1. PdIr₃ (Pm3̄m, No. 221): DFT-PBE volume 15 Å³/atom
2. ordered InP₀.₅Sb₀.₅ (R3m, No. 160), S on the P site, x_S = 25%: DFT-PBE density of states within about 0.4 eV of the Fermi level 0.155 states/eV per atom
3. ScTaRuFe (P4mm), (110) surface, 4.4 Å film: DFT-PBEsol surface energy 2.4 J/m2
4. PbSnSTe (R3m), (11-20) surface, 8.6 Å film: PW91 electron affinity 3.7 eV
5. Hf2Zr3NbN6 (P3m1), Ta substituting for Zr (site 3 of 3), 11.1% Ta: DFT-PBE density of states within about 0.4 eV of the Fermi level 0.280 states/eV per atom
6. BN, free-standing 2D crystal: DFT (r2SCAN) electron affinity 0.8 eV
7. AgNO₂ (Imm2, No. 44), free-standing 2D crystal, 2 monolayers: r2SCAN+D3(BJ) ionization potential 6.6 eV
8. Cd3ZnTeSe3 (R3m): Stillinger-Weber (force field) volume 28 Å³/atom
9. W₃Ge₂Si₄ (C2/m, No. 12): MACE-MPA-0 (machine-learned potential) (remark: without LO-TO splitting) highest zone-center phonon 378 cm-1
10. WSeTe (P6̄m2, No. 187), neutral W antisite on the Se site, 24-atom cell, μ_i = μ_i(pure element): rev-vdW-DF2 formation energy 5.6 eV
11. ordered Sn₀.₅Ge₀.₅C, free-standing 2D crystal: hybrid DFT (HSE06) electron affinity 2.5 eV
12. LiAg2 (P2/m), (001) surface, 20.2 Å film: optB86b-vdW density of states within about 0.2 eV of the Fermi level 0.298 states/eV per atom